{"compound": "α-cristobalite SiO2(101) surface with 4.9 single silanol groups per nm²", "system": "band of the bend of CH bonded to two C (mixed with the C-C stretch of CH bonded to two C; O-C stretch of CH3 bonded to O; the 3rd highest in wavenumber of 8 such; one mode per cell) at the reacting site after the step O-H* + SiPh(OMe)3 → O-SiPh(OMe)2* + MeOH, 1.6 nm² surface cell", "method": "DFT-PBEsol", "remark": "such values missed their lab check in r2SCAN+rVV10; another conformer than in r2SCAN+rVV10; the product may have lower forms", "harmonic vibrational wavenumber ν̃ [cm-1]": 1070}